Simulation summary

Ru (0001), bare, H2 adsorbed on a full inhibitor layer of hexafluoroacetylacetone (enol) (bound by Hhfac → C5HO2F6* + ½ H2; 2.5 per nm²), A = 1.57 nm² per cell / optB88-vdW//r²SCAN+rVV10 (remark: r2SCAN+rVV10 missed its lab check on layers' densities and losses; the adsorbed molecule has a nearly broken bond) / molecular adsorption energy (negative if bound) -0.16 eV
pristine (100) surface of TiN, RuO4 adsorbed on a full inhibitor layer of butanethiol (bound by BuSH → C4H9S* + ½ H2; 5.6 per nm²), A = 1.78 nm² per cell / optB88-vdW//r²SCAN+rVV10 (remark: not checked against measurements; the reference layer relaxed to a lower form) / molecular adsorption energy (negative if bound) -0.61 eV
bare Mo(110), bis(ethylbenzene)molybdenum adsorbed on a full inhibitor layer of 3-hexyne (bound by hexyne → C6H9* + ½ H2; 3.3 per nm²), 1.54 nm² cell / rev-vdW-DF2//r²SCAN+rVV10 (remark: not checked against measurements; a structure isn't fully relaxed) / molecular adsorption energy (negative if bound) -0.73 eV
β-Si3N4(0001) with 6.0 OH and 6.0 NH per nm², carrying the product of O-H* + MoO2Br2 → O-MoO2Br* + HBr, H2 adsorbed, A = 1.50 nm² per cell / ωB97M-V//r²SCAN+rVV10 (remark: not checked against measurements; the reference surface relaxed to a lower form; the slab has a lower form) / molecular adsorption energy (negative if bound) -0.10 eV
bare a-HfO2, MoO2Cl2 adsorbed on a full inhibitor layer of (dimethylamino)trimethylsilane (bound by SiMe3(NMe2) → SiC3H9* + C2H6N*; 0.8 per nm²), A = 1.19 nm² per cell / optB88-vdW//r²SCAN+rVV10 (remark: not checked against measurements; includes a rearrangement of the surface; one patch of a glass that a learned potential made) / molecular adsorption energy (negative if bound) -1.49 eV
W (110), bare, HfI4 adsorbed on a full inhibitor layer of pyridine (bound by pyridine → C5H4N* + ½ H2; 4.7 per nm²), less one molecule per cell,, A = 1.48 nm² per cell / rev-vdW-DF2//r²SCAN+rVV10 (remark: not checked against measurements; it binds more strongly between the inhibitors) / molecular adsorption energy (negative if bound) -0.93 eV
Cu (111), bare, H2 adsorbed on a full inhibitor layer of acetic acid (bound by AcOH → C2H3O2* + ½ H2; 6.7 per nm²), A = 1.48 nm² per cell / RPBE//r²SCAN+rVV10 (remark: r2SCAN+rVV10 missed its lab check on layers' densities and losses) / molecular adsorption energy (negative if bound) 0.28 eV
methyl-terminated amorphous SiO2 with residual OH (2.8 Si-CH3 and 1.4 OH per nm²), a model of SiOCH, (1,3-cyclohexadiene)(p-cymene)ruthenium adsorbed on a full inhibitor layer of acetic acid (bound by AcOH + OH* → C2H3O2* + H2O; 0.7 per nm²), A = 1.45 nm² per cell / optB88-vdW//r²SCAN+rVV10 (remark: not checked against measurements; one patch of a glass that a learned potential made; the slab may have a lower form) / molecular adsorption energy (negative if bound) -1.06 eV
amorphous Al2O3 surface with an OH density of 7.2 nm⁻², Mo(CO)6 adsorbed on a full inhibitor layer of hexanethiol (bound by HexSH + OH* → C6H13S* + H2O; 4.5 per nm²), less one molecule per cell,, A = 1.11 nm² per cell / ωB97M-V//r²SCAN+rVV10 (remark: not checked against measurements; one patch of a glass that a learned potential made; the slab has a lower form) / molecular adsorption energy (negative if bound) -0.59 eV
native oxide of molybdenum, modeled as amorphous MoO3 with 4.1 OH per nm², MoCl5 adsorbed on a full inhibitor layer of 3-hexyne (bound by hexyne + H* → C6H11*; 2.7 per nm²), A = 1.46 nm² per cell / r²SCAN+rVV10 (remark: not checked against measurements; one patch of a glass that a learned potential made) / molecular adsorption energy (negative if bound) -0.87 eV